CH₃CH(CH₃)OH* → CH₃CH(CH₃)O* + H*, Rh(111), 2.5 Me-amd nm⁻² precoverage, 1.57 nm² cell, Me-amd: N,N'-dimethylacetamidinate by harmonic transition-state theory on optB88-vdW//rev-vdW-DF2 (remark: the same calculation in rev-vdW-DF2 missed its lab check on clean surfaces' barriers; any barrier to entering the layer is left out; may be too fast, as any rise to the separated fragments isn't counted) => log10 γ (reaction probability per gas-phase collision with the surface, no blocking by the layer, 300 °C) -1.1
surface step Ir(acac)3* → Ir(CH₃C(O)CC(CH₃)O)(acac)2* + H* on a slab of Ir(211) carrying 5.5 preadsorbed CH₃ per nm², 1.82 nm² cell, acac: acetylacetonate by harmonic transition-state theory on rev-vdW-DF2 (remark: this method missed its lab check on clean surfaces' barriers; any barrier to entering the layer is left out; may be too fast, as any rise to the separated fragments isn't counted) => log10 γ (reaction probability per gas-phase collision with the surface, no blocking by the layer, 300 °C) -6.8
*CH₃OH → *CH₃O + *H on CO*-precovered Ru(0001), 5.9 CO* nm⁻², lateral cell area: 1.02 nm² by harmonic transition-state theory on optB88-vdW//rev-vdW-DF2 (remark: the same calculation in rev-vdW-DF2 missed its lab check on clean surfaces' barriers; any barrier to entering the layer is left out) => log10 γ (reaction probability per gas-phase collision with the surface, no blocking by the layer, 300 °C) -2.3
*MoO₂I₂ → *MoOI₂ + *O on CO*-precovered Mo(321), 7.2 CO* nm⁻², lateral cell area: 1.11 nm² by harmonic transition-state theory on rev-vdW-DF2 (remark: this method missed its lab check on clean surfaces' barriers; the saddle has no imaginary mode on a rigid slab; the surface itself rearranges; the layer rearranges into a higher form than its reference, and a lower one may exist; may be too fast, as any rise to the separated fragments isn't counted) => log10 γ (reaction probability per gas-phase collision with the surface, no blocking by the layer, 300 °C) 0.0